Simulation summary

compound & symmetry & method & formation energy per atom [eV atom⁻¹] \\
\hline
AlPS$_{2}$Se$_{2}$ & C2, #5 & DFT (PBEsol) & -0.5 \\
Sn$_{3}$CSi$_{2}$ & Imm2, #44 & PET-OMAD-S (machine-learned potential) & 0.4 \\